Compound  Symmetry  Case  Theory  Remark  Result
Re9CN2  P-62m, no. 189  -  r2SCAN  -  electronic DOS in a window of about ±0.4 eV centered on the Fermi energy 0.423 states/eV per atom; ω_max(Γ) of the simulation cell 657.3 cm⁻¹; Re3N–Re3C mixing energy (P-6m2 endmembers as reference) -4.760 meV per atom
Ti2W4CN5  P3m1  -  HSE06  -  electronic DOS in a window of about ±0.4 eV centered on the Fermi energy 0.312 states/eV per atom
Na2Ni3  C2/m, no. 12  -  PBEsol  -  electronic DOS in a window of about ±0.4 eV centered on the Fermi energy 1.112 states/eV per atom; spin polarisation of the electronic states near the Fermi level -43.08 %; ω_max(Γ) of the simulation cell 319.4 cm⁻¹; largest on-site spin moment 0.426 Bohr magnetons
Mg3La2  C2/m, no. 12  -  PBEsol  doubtful: the cells may differ in a second way, such as a distortion that only some of them made, so their differences needn't come from the stated change  electronic DOS in a window of about ±0.4 eV centered on the Fermi energy 0.881 states/eV per atom; ω_max(Γ) of the simulation cell 227.5 cm⁻¹
Bi2Sn3P6  R3m, no. 160  -  r2SCAN  -  electronic DOS in a window of about ±0.4 eV centered on the Fermi energy 0.255 states/eV per atom
Mo2RuIr5Al4  I4/mmm, no. 139  -  optPBE-vdW  -  electronic DOS in a window of about ±0.4 eV centered on the Fermi energy 0.346 states/eV per atom
TaMn2Ga  P4/mmm, no. 123  -  r2SCAN+rVV10  -  electronic DOS in a window of about ±0.4 eV centered on the Fermi energy 0.579 states/eV per atom; spin polarisation of the electronic states near the Fermi level -18.17 %; largest on-site spin moment 2.030 Bohr magnetons
FeIr2Rh2  Cm, no. 8  -  PBEsol  not the ground state  electronic DOS in a window of about ±0.4 eV centered on the Fermi energy 1.119 states/eV per atom; spin polarisation of the electronic states near the Fermi level 2.87 %; G_Hill 168.7 GPa; Young's modulus (Voigt–Reuss–Hill average) 424.2 GPa; ω_max(Γ) of the simulation cell 227.1 cm⁻¹; largest on-site spin moment 2.543 Bohr magnetons
Pb4Zn2SnTe7  R3m  on the lattice of Pb4Cd2SnTe7  PBEsol  -  electronic DOS in a window of about ±0.4 eV centered on the Fermi energy 0.145 states/eV per atom
AuZn  P4/nmm, no. 129  -  r2SCAN+SOC  -  electronic DOS in a window of about ±0.4 eV centered on the Fermi energy 0.309 states/eV per atom
Ti4Co7Ni  P2/m, no. 10  at 20 GPa  PBEsol  -  electronic DOS in a window of about ±0.4 eV centered on the Fermi energy 1.251 states/eV per atom
Fe2RuAl3  P4/mmm, no. 123  -  HSE06  doubtful: it relaxed to a cell whose proportions differ from the given one's by over 8%  electronic DOS in a window of about ±0.4 eV centered on the Fermi energy 0.323 states/eV per atom; spin polarisation of the electronic states near the Fermi level -23.24 %; largest on-site spin moment 2.734 Bohr magnetons
LaZnAs  Cmcm, no. 63  -  HSE06  -  electronic DOS in a window of about ±0.4 eV centered on the Fermi energy 0.267 states/eV per atom
Ru3PtCu2Al6  I4mm, no. 107  -  optB86b-vdW  -  electronic DOS in a window of about ±0.4 eV centered on the Fermi energy 0.316 states/eV per atom
TaRuFeZn  Imm2  -  HSE06  doubtful: it relaxed to a cell whose proportions differ from the given one's by over 8%  electronic DOS in a window of about ±0.4 eV centered on the Fermi energy 0.391 states/eV per atom; spin polarisation of the electronic states near the Fermi level -23.53 %; largest on-site spin moment 2.430 Bohr magnetons
CrPt2Pd  P4/mmm  -  HSE06  -  electronic DOS in a window of about ±0.4 eV centered on the Fermi energy 0.697 states/eV per atom; spin polarisation of the electronic states near the Fermi level 47.98 %; largest on-site spin moment 3.551 Bohr magnetons
diamond-cubic Ge  Fd-3m  -  GFN1-xTB (tight binding)  -  electronic DOS in a window of about ±0.4 eV centered on the Fermi energy 0.060 states/eV per atom
CaHg2  C2/m, no. 12  -  PBEsol  -  electronic DOS in a window of about ±0.4 eV centered on the Fermi energy 0.466 states/eV per atom
BaSrNi2Si2  Imma  -  HSE06  -  electronic DOS in a window of about ±0.4 eV centered on the Fermi energy 0.521 states/eV per atom; ω_max(Γ) of the simulation cell 353.4 cm⁻¹; BaNiSi–SrNiSi mixing energy (P4/nmm endmembers as reference) -0.051 meV per atom
PtRuNi2Si2  P4mm, no. 99  -  HSE06  -  electronic DOS in a window of about ±0.4 eV centered on the Fermi energy 0.407 states/eV per atom
CaCu2Si2  Fmmm, no. 69  -  LDA  -  electronic DOS in a window of about ±0.4 eV centered on the Fermi energy 0.309 states/eV per atom
AlSi5Mo2Ru4  I4/mmm, no. 139  -  r2SCAN+SOC  -  electronic DOS in a window of about ±0.4 eV centered on the Fermi energy 0.502 states/eV per atom
NbCo2B2  Fmmm, no. 69  -  r2SCAN  -  electronic DOS in a window of about ±0.4 eV centered on the Fermi energy 0.552 states/eV per atom
SrCa3Ru4P4  I4mm  -  optB88-vdW  -  electronic DOS in a window of about ±0.4 eV centered on the Fermi energy 0.582 states/eV per atom